Calculated properties

1. Cu (#225), interstitial oxygen diffusion, path: the lowest for long-range travel: PBEsol (remark: this method missed its lab check) migration barrier at a hydrostatic volume change of -1.5% 0.617 eV, migration barrier at a hydrostatic volume change of +1.5% 0.564 eV, migration barrier at -2% biaxial strain in the (111) plane in the most favourable orientation 0.541 eV, migration barrier at +2% biaxial strain in the (111) plane in the most favourable orientation 0.363 eV, migration barrier at -1% strain under uniaxial stress along [100] in the most favourable orientation 0.591 eV, migration barrier at +1% strain under uniaxial stress along [100] in the most favourable orientation 0.585 eV
2. alpha-quartz SiO$_{2}$, migration of the S$_{\mathrm{O}}$–Vac$_{\mathrm{O}}$ pair, path: the lowest for long-range travel along one line, charge 0: r2SCAN (remark: a rival form or path lies close; not checked against measurements) migration barrier at a hydrostatic volume change of -1.5% 4.812 eV, migration barrier at a hydrostatic volume change of +1.5% 4.815 eV, migration barrier at -2% biaxial strain in the (001) plane 4.731 eV, migration barrier at +2% biaxial strain in the (001) plane 4.865 eV, migration barrier at -1% strain under uniaxial stress along [100] in the most favourable orientation 4.744 eV, migration barrier at +1% strain under uniaxial stress along [100] in the most favourable orientation 4.808 eV
3. diamond cubic Si (#227), interstitial zinc diffusion, path: the lowest for long-range travel, charge +2: r2SCAN (remark: this method missed its lab check) migration barrier at a hydrostatic volume change of -1.5% 0.388 eV, migration barrier at a hydrostatic volume change of +1.5% 0.319 eV, migration barrier at -2% biaxial strain in the (001) plane in the most favourable orientation 0.415 eV, migration barrier at +2% biaxial strain in the (001) plane in the most favourable orientation 0.301 eV, migration barrier at -1% strain under uniaxial stress along [110] in the most favourable orientation 0.360 eV, migration barrier at +1% strain under uniaxial stress along [110] in the most favourable orientation 0.334 eV
4. zinc-blende AlAs (#216), interstitial copper diffusion, path: the lowest for long-range travel, charge +1: r2SCAN (remark: not checked against measurements) migration barrier at a hydrostatic volume change of -1.5% 0.372 eV, migration barrier at a hydrostatic volume change of +1.5% 0.382 eV, migration barrier at -2% biaxial strain in the (001) plane in the most favourable orientation 0.355 eV, migration barrier at +2% biaxial strain in the (001) plane in the most favourable orientation 0.365 eV, migration barrier at -1% strain under uniaxial stress along [110] in the most favourable orientation 0.372 eV, migration barrier at +1% strain under uniaxial stress along [110] in the most favourable orientation 0.377 eV
5. monoclinic ZrO$_{2}$ (#14), migration of the Sn$_{\mathrm{Zr}}$–Vac$_{\mathrm{Zr}}$ pair, path: the lowest for long-range travel along one line, charge -4: r2SCAN (remark: a rival form or path lies close; not checked against measurements) migration barrier at a hydrostatic volume change of -1.5% 2.299 eV, migration barrier at a hydrostatic volume change of +1.5% 2.413 eV, migration barrier at -2% biaxial strain in the (001) plane 2.436 eV, migration barrier at +2% biaxial strain in the (001) plane 2.219 eV, migration barrier at -1% strain under uniaxial stress along [100] 2.338 eV, migration barrier at +1% strain under uniaxial stress along [100] 2.398 eV
6. 3C-SiC, interstitial lithium diffusion, path: the lowest for long-range travel, charge +1: r2SCAN (remark: not checked against measurements) migration barrier at a hydrostatic volume change of -1.5% 2.058 eV, migration barrier at a hydrostatic volume change of +1.5% 1.989 eV, migration barrier at -2% biaxial strain in the (001) plane in the most favourable orientation 2.075 eV, migration barrier at +2% biaxial strain in the (001) plane in the most favourable orientation 1.951 eV, migration barrier at -1% strain under uniaxial stress along [110] in the most favourable orientation 2.008 eV, migration barrier at +1% strain under uniaxial stress along [110] in the most favourable orientation 1.977 eV
7. monoclinic HfO2 (P21/c), In migration by the interstitial mechanism, path: the lowest for long-range travel within one plane, charge +1: r2SCAN (remark: a rival form or path lies close; not checked against measurements) migration barrier at a hydrostatic volume change of -1.5% 2.251 eV, migration barrier at a hydrostatic volume change of +1.5% 2.053 eV, migration barrier at -2% biaxial strain in the (001) plane 2.461 eV, migration barrier at +2% biaxial strain in the (001) plane 1.809 eV, migration barrier at -1% strain under uniaxial stress along [100] 2.228 eV, migration barrier at +1% strain under uniaxial stress along [100] 2.104 eV
8. α-Al2O3 (R-3c), Cu migration by the interstitial mechanism, path: the lowest for long-range travel within one plane, charge +1: r2SCAN (remark: not checked against measurements) migration barrier at a hydrostatic volume change of -1.5% 1.970 eV, migration barrier at a hydrostatic volume change of +1.5% 1.774 eV, migration barrier at -2% biaxial strain in the (001) plane 2.100 eV, migration barrier at +2% biaxial strain in the (001) plane 1.644 eV, migration barrier at -1% strain under uniaxial stress along [100] in the most favourable orientation 1.856 eV, migration barrier at +1% strain under uniaxial stress along [100] in the most favourable orientation 1.791 eV
9. beta-Si$_{3}$N$_{4}$, interstitial aluminum diffusion, path: the lowest for long-range travel along one line, charge +3: r2SCAN (remark: not checked against measurements) migration barrier at a hydrostatic volume change of -1.5% 0.258 eV, migration barrier at a hydrostatic volume change of +1.5% 0.222 eV, migration barrier at -2% biaxial strain in the (001) plane 0.334 eV, migration barrier at +2% biaxial strain in the (001) plane 0.158 eV, migration barrier at -1% strain under uniaxial stress along [100] 0.242 eV, migration barrier at +1% strain under uniaxial stress along [100] 0.217 eV
10. cubic In$_{2}$O$_{3}$, interstitial aluminum diffusion, path: the lowest for long-range travel, charge +3: r2SCAN (remark: not checked against measurements) migration barrier at a hydrostatic volume change of -1.5% 1.563 eV, migration barrier at a hydrostatic volume change of +1.5% 1.672 eV, migration barrier at -2% biaxial strain in the (001) plane in the most favourable orientation 1.515 eV, migration barrier at +2% biaxial strain in the (001) plane in the most favourable orientation 1.581 eV, migration barrier at -1% strain under uniaxial stress along [110] in the most favourable orientation 1.555 eV, migration barrier at +1% strain under uniaxial stress along [110] in the most favourable orientation 1.608 eV
11. zinc-blende SiGe, interstitial tantalum diffusion, an ordered alloy, path: the lowest for long-range travel, charge 0: r2SCAN (remark: a change of spin could lower the barrier; a doubtful electronic state; not checked against measurements) migration barrier at a hydrostatic volume change of -1.5% 2.283 eV, migration barrier at a hydrostatic volume change of +1.5% 2.042 eV, migration barrier at +2% biaxial strain in the (001) plane in the most favourable orientation 1.873 eV, migration barrier at -1% strain under uniaxial stress along [110] in the most favourable orientation 2.195 eV, migration barrier at +1% strain under uniaxial stress along [110] in the most favourable orientation 2.098 eV
12. cubic diamond (C), interstitial palladium diffusion, path: the lowest for long-range travel, charge 0: r2SCAN (remark: a rival form or path lies close; this method missed its lab check) migration barrier at a hydrostatic volume change of -1.5% 4.172 eV, migration barrier at a hydrostatic volume change of +1.5% 4.166 eV, migration barrier at -1% strain under uniaxial stress along [110] in the most favourable orientation 3.931 eV, migration barrier at +1% strain under uniaxial stress along [110] in the most favourable orientation 4.142 eV
13. w-AlN, interstitial gallium diffusion, path: the lowest for long-range travel within one plane, charge +3: r2SCAN (remark: a rival form or path lies close; not checked against measurements) migration barrier at a hydrostatic volume change of -1.5% 1.548 eV, migration barrier at a hydrostatic volume change of +1.5% 1.330 eV, migration barrier at +2% biaxial strain in the (001) plane 1.339 eV, migration barrier at -1% strain under uniaxial stress along [100] in the most favourable orientation 1.432 eV, migration barrier at +1% strain under uniaxial stress along [100] in the most favourable orientation 1.409 eV